Calculated properties

MoHfN2 (P-6m2, #187) by MACE-MPA-0 (machine-learned potential) (remark: doubtful: it relaxed to a cell whose proportions differ from the given one's by over 8%) => atomic volume 10.9 Å³ per atom
SnHfSe2S2 (P1, #1) by DFT (PBE) => mixing energy relative to HfSnS4 and HfSnSe4 in the Pc structure 15.16 meV atom⁻¹
SnMg6As (Amm2, #38), neutral Mg monovacancy (V_{Mg}) (next to 2 As and 10 Mg), 32-atom cell, from the pure elements by DFT (PBEsol) => formation energy E_f 0.20 eV
MoSe2, sheet by DFT (PBEsol) => VBM depth below vacuum 5.35 eV